Within r2SCAN ΔSCF on r2SCAN+rVV10 geometries, an O atom (in CO; bonded to C) of reacted CoCp(CO)2 (split into C6H5CoO (on Ir) and CO (on Ir)) on Ir(111) with a quarter monolayer of O adsorbed at fcc hollows in a (2×2) pattern (areal coverage of 0.98 per square nanometer) (remark: not checked against measurements; other products may be lower) is found to have a core-level O 1s binding-energy shift (relative to O bonded to C in gaseous CoCp(CO)2, after adding the adsorbate-free surface's work function) of -1.05 eV, an initial-state part of the O 1s shift (relative to O bonded to C in gaseous CoCp(CO)2, after adding the adsorbate-free surface's work function) of 1.27 eV and a final-state (screening) part of the O 1s shift (relative to O bonded to C in gaseous CoCp(CO)2, after adding the adsorbate-free surface's work function) of -2.32 eV.
Sb-doped Si (Fd-3m, 3.9×10²⁰ cm⁻³, 0.781 at.% substitutional Sb) (without spin-orbit coupling, periodic arrangement of neutral dopant atoms, undoped bulk r2SCAN cell dimensions) was studied in HSE06 on r2SCAN geometries (remark: not checked against measurements), where its EF relative to the CB edge (undoped host, rigid bands, equal number of added electrons) equals 0.166 eV and its Fermi-level DOS of the undoped crystal in the rigid-band approximation (RBA) at the same electron density n equals 4.3e+21 per eV per cm³.
the gas-phase ion-pair formation e⁻ + SiCp → Si⁺ + Cp⁻ + e⁻ was studied in PBE0-D3(BJ)//ωB97X-D3(BJ) (remark: not checked against measurements), where its 0 K thermochemical limit for the reaction equals 9.61 eV.
wurtzite AlN with Zn on 8.33% of the cation sites and Hf on 8.33% of the cation sites ((0001) film at -3% biaxial strain, one quasi-random Al40Zn4Hf4N48 cell) was studied in PBEsol (remark: not checked against measurements), where its ε11^S (static, ⊥ c) equals 8.79 and its static relative permittivity εr along c at constant strain equals 11.16.
Within r2SCAN+rVV10, one He atom in hydrogenated amorphous carbon with 36 atomic percent hydrogen (simulated as C96H54) (single-cell bottleneck, center-to-nearest-atom distance 1.75 Å in the pristine glass, closest approach 1.84 Å between He and H, evaluated at the transition state) (remark: the glass is a bond-switching model) is found to have a net charge on the He atom by Bader partitioning of -0.02 e, a displacement of the most displaced atom of the amorphous host of 0.10 Å and a strain energy of the glass network of 0.03 eV.
Within r2SCAN, Cu migration by the vacancy mechanism in Nb2N in P-31m (on Nb's site, paired with a vacancy of Nb) (remark: not checked against measurements) is found to have an impurity–vacancy binding energy (positive if attractive) of 0.15 eV.
Within r2SCAN ΔSCF on r2SCAN+rVV10 geometries, an N atom (in C7H13N2Zr; bonded to 2 H and Zr; donating an H bond to N) of the adsorbed product of the step N-Zr(C5H5)(NMe2)2* + NH3 → N-Zr(C5H5)(NH2)(NMe2)* + HNMe2 (earlier: ZrCp(NMe2)3 binds at N-H and loses NMe2 as HNMe2) on β-Si3N4(0001) (6.0 NH2/nm², 6.0 NH/nm²) (areal coverage of 0.67 per square nanometer) (remark: its lab check passed, but had no case like this; the product may have lower forms) is found to have a N 1s core ionization energy (relative to the vacuum level of the surface with no adsorbate, calibrated using one experimental peak) of 401.30 eV, a ΔEB(N 1s) relative to the substrate line of 0.88 eV, an initial-state component of the N 1s binding energy shift with respect to the substrate line of 0.49 eV and a N 1s core-level shift from the substrate line (final-state part only) of 0.39 eV.
the gas-phase dissociative ionization e⁻ + GeBr3I → GeBr3 + I⁺ + 2 e⁻ was studied in PBE0-D3(BJ)//ωB97X-D3(BJ) (remark: not checked against measurements), where its 0 K thermochemical limit for the reaction equals 12.76 eV.